Computed values

amorphous In-Zn-O with In:Zn = 1:2, Zn atom (bonded to 4 O; to 5 O without the defect; 3.47 Å from the defect) at interstitial H (charge -1; as a hydroxyl; nearest metals Zn at 2.2 Å, Zn at 2.2 Å, Zn at 2.6 Å, In at 2.7 Å and In at 2.9 Å) | DFT (r2SCAN) (remark: such values missed their lab check; a learned potential made the glass; it may ionize in a larger cell; metals trap two of the electrons, and in HSE06 such forms are almost never as stable as charge +1) | zinc-67 quadrupolar coupling C_Q 15.0 MHz | quadrupolar asymmetry parameter ηQ 0.47
amorphous Ga-Zn-O with Ga:Zn = 1:1, Zn atom (bonded to 4 O; 3.15 Å from the defect) at an O vacancy holding one H (charge +1; as H on metal; the missing O was bonded to 2 Ga and 2 Zn; nearest metals Ga at 1.8 Å, Ga at 2.1 Å, Zn at 2.4 Å, Zn at 2.4 Å and Zn at 3.5 Å) | LAK on r2SCAN geometries (remark: such values missed their lab check; a learned potential made the glass) | zinc-67 quadrupolar coupling C_Q 22.6 MHz
amorphous Ga-Zn oxide (Ga:Zn = 1:2), Zn atom (bonded to 4 O; to 5 O without the defect; 2.31 Å from the defect) at an O vacancy holding one H (charge -1; as H on metal; the missing O was bonded to 1 Ga and 3 Zn; nearest metals Zn at 1.8 Å, Zn at 1.9 Å, Ga at 2.3 Å, Zn at 2.4 Å and Zn at 3.3 Å) | HSE06 on r2SCAN geometries (remark: such values missed their lab check; a learned potential made the glass; metals trap two of the electrons, and in HSE06 such forms are almost never as stable as charge +1; includes a lasting rearrangement of the glass) | zinc-67 quadrupolar coupling C_Q -25.8 MHz
amorphous Ga-Zn-O with Ga:Zn = 1:5, Zn atom (bonded to 4 O; 3.80 Å from the defect) at an O vacancy holding one H (charge -1; as H on metal; the missing O was bonded to 1 Ga and 2 Zn; nearest metals Ga at 1.5 Å, Zn at 1.5 Å, Zn at 1.9 Å, Zn at 3.1 Å and Zn at 3.2 Å) | HSE06 on r2SCAN geometries (remark: such values missed their lab check; a learned potential made the glass; it may ionize in a larger cell; metals trap two of the electrons, and in HSE06 such forms are almost never as stable as charge +1) | zinc-67 quadrupolar coupling C_Q -20.2 MHz